Computed values

| crystal | case | functional | remark | result |
|---|---|---|---|---|
| (0001)-oriented α-Al2O3 with its surface hydroxylated to 15.3 bridging OH per nm² | O atom (in C4H10AlO4; bonded to C and Al; accepting an H bond from O) of the adsorbed product of the step O-AlMe(OiPr)* + O3 → O-Al(OiPr)(OOOMe)* (earlier: AlMe2(OiPr) monomer binds at O-H and loses Me as CH4), coverage 0.73 per nm² | r²SCAN+rVV10 | the product may have lower forms | O-C bond distance 1.41 Å; O-Al bond distance 1.78 Å; H···A hydrogen-bond length (accepted from O) 1.84 Å; height above the topmost non-hydrogen atom of the adsorbate-free surface 2.2 Å |
| OH/H-terminated Si(100)-(2×1) (one of each per dimer, all OH on the same side of the dimer row) | O atom (in C3HCoNO4; bonded to C; accepting an H bond from O; one of 3 alike) of reacted Co(CO)3(NO) (turned into C3HCoNO4 (with H from the slab, on Si)), coverage 0.85 per nm² | r²SCAN+rVV10 | the surface is metastable, as it has a lower form; other products may be lower | O-C bond distance 1.15 Å; H···A hydrogen-bond length (accepted from O) 2.04 Å; height above the topmost non-hydrogen atom of the adsorbate-free surface 1.3 Å |
| bare Co(0001) slab | O atom (in C5MoO5; bonded to C, and to Co of the surface; one of 2 alike) of the adsorbed product of the step Mo(CO)6 → Mo(CO)5* + CO*, coverage 1.19 per nm² | r²SCAN+rVV10 | the product may have lower forms | O-C bond distance 1.22 Å; O(adsorbate)-Co(surface) bond distance 2.07 Å; height above the topmost non-hydrogen atom of the adsorbate-free surface 2.1 Å |
| a-HfO2 (6.7 OH/nm²) | O atom (bonded to C and Ti) of intact adsorbed Ti(OMe)4, coverage 0.84 per nm² | r²SCAN+rVV10 | one small patch, and a learned potential made the glass; a bond of the surface opens | O-C bond distance 1.40 Å; O-Ti bond distance 1.80 Å; height above the topmost non-hydrogen atom of the adsorbate-free surface 0.9 Å |